- the reaction (CH3)2NNH2* → N(CH3)2* + NH2* on Ru(0001) precovered with 9.8 O per nm², 1.02 nm² cell: rev-vdW-DF2 TS bond distance of the cleaving N–N bond 2.29 Å, imaginary frequency of the transition state (magnitude, rigid slab) 137 1/cm, net charge on the adsorbate at the saddle point (Bader partitioning) -0.06 e, change in forward activation energy on including zero-point energy -0.15 eV